HSE06 gives interstitial H near the interface of orthorhombic Hf0.5Zr0.5O2(100) on amorphous SiO2 (0.9 Å into the amorphous SiO2 from interface 1, bonded to 1 O at charge +1, bonded to 1 Si at charge -1) (remark: one site in one model; shallow levels aren't counted) a favoured charge state with the Fermi level at the valence band edge of orthorhombic Hf0.5Zr0.5O2 of 1 e and a preferred charge state with EF at the bottom of the conduction band of orthorhombic Hf0.5Zr0.5O2 of -1 e.